Q: What does PBEsol give for a neutral gallium interstitial (Ga_i) in GaAl5N4P2 in P3m1 (36-atom cell, from the pure elements)?
A: The formation energy is 3.0 eV.

Task: estimate the PBEsol result for a (001) film of BaIrAs2 (about 11 Å thick (on the ordered crystal's own axes)).
Answer: density of states within about 0.2 eV of the Fermi level 0.566 states/eV per atom

Q: What does r2SCAN give for the (11-20) surface plane of CsAcS2 in R-3m (4.4 Å film)?
A: The ionization energy is 4.5 eV.

Q: What does r²SCAN+SOC give for ScHfCu in I4mm?
A: The density of states within about 0.2 eV of the Fermi level is 1.325 states/eV per atom and the mean Fermi velocity is 2.242 10⁵ m/s.

Task: estimate the HSE06 result for a (100) film of Au3CuIn (about 8 Å thick (on the ordered crystal's own axes)).
Answer: density of states within about 0.2 eV of the Fermi level 0.277 states/eV per atom

Q: What does HSE06 give for Mg substituting for Zn (site 1 of 3) in CaZn11 in I41/amd (1 in 22)?
A: The density of states within about 0.4 eV of the Fermi level is 0.180 states/eV per atom.

Task: estimate the r2SCAN result for the (010) surface of CuIn2Se3Cl in Cm (10.2 Å film).
Answer: calculated band gap 1.0 eV

Q: What does HSE06+D3(BJ) give for neutral zirconium on the hafnium site (Zr_Hf) (site 1 of 2) in Hf2ZrTaS8 in P2/m (24-atom cell, from the pure elements) (remark: doubtful: it includes the strain energy of another functional's geometry)?
A: The formation energy is 0.1 eV.

Q: What does r2SCAN give for the (100) surface of RbCuF3 in I4/mcm (8.8 Å film)?
A: The calculated band gap is 0.0 eV.

Task: estimate the revTPSS result for the (100) surface plane of Rb2AuCuTe2 in C2/m (8.0 Å film) (remark: doubtful: it includes the strain energy of another functional's geometry).
Answer: surface energy 0.0 J/m²

Q: What does CHGNet 0.3.0 (machine-learned potential) give for the (001) surface plane of HgCd2 in I4/mmm (8.7 Å film)?
A: The surface energy is 0.2 J/m².

Q: What does r2SCAN give for a substitutional cadmium impurity at the calcium site (Cd_Ca) in BaCaLa2Rh in P2/m (1 in 6)?
A: The lattice constant a is 5.590 Å, the lattice constant b is 5.564 Å, the lattice constant c is 6.031 Å, the mean distance from the doped site to its 2 nearest neighbours is 2.759 Å and the change in volume per atom is -2.855 %.

Task: estimate the HSE06 result for a substitutional tellurium impurity at the phosphorus site (Te_P) in In2PSb in P3m1 (1 in 9).
Answer: density of states within about 0.4 eV of the Fermi level 0.136 states/eV per atom

Q: What does HSE06 give for Ti3W3Al2C4 in P3m1?
A: The density of states within about 0.4 eV of the Fermi level is 0.359 states/eV per atom, the shear modulus (Hill average) is 142.1 GPa, the Young's modulus (Hill average) is 351.5 GPa, the elastic constant C11 is 412.3 GPa, the elastic constant C12 is 131.0 GPa and the elastic constant C13 is 136.5 GPa.

Task: estimate the vdW-DF-C09 result for a sheet of AgNCO in P21/m (2 layers).
Answer: hole mass (harmonic mean over directions) 1.326 m_e

Task: estimate the HSE06 result for Ta4ReWMn2 in Pmm2.
Answer: volume 15 Å³ per atom

Task: estimate the TM result for Ni substituting for Hg in HgO in P3221 (1 in 12) (remark: doubtful: it includes the strain energy of another functional's geometry).
Answer: substitution energy 0.0 eV

Task: estimate the HSE06 result for the (100) surface plane of RbLiCl2 in P4/nmm (4.7 Å film).
Answer: calculated smallest direct gap 6.218 eV

Q: What does PET-OMat-S (machine-learned potential) give for a neutral Ba vacancy in BaPd3Ga4 in P4/mmm (32-atom cell, from the pure elements)?
A: The formation energy is 2.9 eV.

Q: What does revTPSS give for CaPb7Se8 in P4/mmm (far pair)?
A: The calculated widest gap near the Fermi level is 0.432 eV and the calculated gap between filled and empty levels is 0.432 eV.

Task: estimate the PET-OMat-S+D3(BJ) (machine-learned potential) result for Bi6Se2S4Te3 in Cm.
Answer: bulk modulus 27 GPa

Q: What does LDA give for neutral carbon on the silicon site (C_Si) (site 2 of 2) in TiMoSi2C4 in P3m1 (32-atom cell)?
A: The density of states within about 0.4 eV of the Fermi level is 0.377 states/eV per atom.

Q: What does r²SCAN+SOC give for a substitutional molybdenum impurity at the titanium site (Mo_Ti) in Ti3Ni in Pm-3n (1 in 24) (remark: doubtful: it includes the strain energy of another functional's geometry)?
A: The substitution energy is -0.3 eV.

Q: What does r2SCAN give for a neutral missing tungsten atom (v_W) (site 2 of 3) in NbW6Mo in P4/mmm (32-atom cell)?
A: The density of states within about 0.4 eV of the Fermi level is 0.491 states/eV per atom.

Q: What does HSEsol give for the (11-20) surface plane of CsGeSbBr6 in P312 (10.8 Å film)?
A: The calculated band gap is 3.1 eV.

Q: What does rev-vdW-DF2 give for PdCuZnAl in P4mm (remark: doubtful: it includes the strain energy of another functional's geometry)?
A: The formation energy is -0.4 eV per atom.

Q: What does LDA give for a two-dimensional crystal of AgSb2F12 in P-1 (2 layers)?
A: The density of states within about 0.2 eV of the Fermi level is 0.367 states/eV per atom.

Q: What does r2SCAN give for the (001) surface of Sc2O in I41/amd (12.0 Å film)?
A: The mean distance to the nearest neighbour is 2.190 Å, the distance between the film's outermost nuclei is 9.929 Å and the shortest distance between two atoms is 2.187 Å.

Task: estimate the PBEsol result for a neutral Sb vacancy in Li2PdSb in F-43m (32-atom cell, from the pure elements).
Answer: formation energy 2.4 eV

Task: estimate the r2SCAN result for a substitutional iron impurity at the germanium site (Fe_Ge) in Ti2GeO6 in C2/c (1 in 4).
Answer: net spin moment of the cell 3.997 μB and largest spin moment on one atom 3.149 μB

Task: estimate the PBEsol result for a neutral missing nickel atom (v_Ni) (5-fold site) in HfTiNi2Si8 in P1 (36-atom cell).
Answer: density of states within about 0.4 eV of the Fermi level 0.388 states/eV per atom

Q: What does HSE06+D3 give for Sb2SSeTe in Cm?
A: The calculated smallest direct gap is 0.665 eV.